DFT results

Mn2PdZn (space group #123), (001) plane strained biaxially by -0.5%
functional: PET-OMat-S (machine-learned potential)
ΔE vs. the undeformed cell: 0.221 meV per atom
half-trace of the in-plane stress tensor (compression negative): -0.476 GPa

CdZn3S2Te2 (space group #35), +1.5% [001] uniaxial strain
functional: AM05
cell volume per atom: 25.1 A^3/atom

NaAgSe (space group #129), +1.5% biaxial (001) strain at constant perpendicular cell length
functional: hybrid DFT (HSE06)
calculated E_g^dir: 1.027 eV

SbIn (space group #221), lattice parameters set to RhIn values
functional: revPBE
D(E) averaged from about 0.2 eV below to about 0.2 eV above E_F: 0.407 states/eV per atom
average Fermi velocity: 16.01 10⁵ m/s

HfSiO4 (space group #11), lattice parameters set to HfTiO4 values
functional: DFT (PBE)
hole effective mass (harmonic mean over directions): 2.057 m₀

rhombohedral GeTe
functional: PET-OMAD-S (machine-learned potential)
lowest zone-center optical phonon frequency (negative if imaginary): 73.93 cm^-1

HfTi2VO8 (space group #65), +1.6% biaxial (010) strain at constant perpendicular cell length
functional: PET-OMat-S (machine-learned potential)
ΔE vs. the undeformed cell: 9.965 meV per atom
half-trace of the in-plane stress tensor (compression negative): 8.633 GPa

Mo3VS7Se (space group P3m1)
functional: DFT-LDA
net magnetization: 0.00 μB/atom

In2GaSb3S9, sheet
functional: DFT (PBEsol)
remark: doubtful
VBM depth below vacuum: 5.59 eV

B2 PdIn
functional: LAK
D(E) averaged from about 0.2 eV below to about 0.2 eV above E_F: 0.327 states/eV per atom

CoNi4Al5 (space group #123), +1% uniaxial deformation along [100], cell otherwise fixed
functional: DFT (PBEsol)
D(E) averaged from about 0.2 eV below to about 0.2 eV above E_F: 0.477 states/eV per atom
ΔE vs. the undeformed cell: 0.881 meV per atom
uniaxial stress (+ tensile, − compressive): 2.426 GPa

PbCdTe2 (space group #74)
functional: DFT (PBEsol)
cell volume per atom: 30.2 A^3/atom